| Crystal | Space group | System | expt. | Method | Total magnetic moment per atom [μ_B/atom] |
|---|---|---|---|---|---|
| FeNi<sub>3</sub> | I4/mmm | (001) biaxial strain, ε<sub>∥</sub> = +2.4%, ε<sub>⊥</sub> = 0 | unstrained FeNi3 (Cu3Au type, Pm-3m): saturation moment per atom 1.2 μB (ordered, approximate) | PBEsol | 1.14 |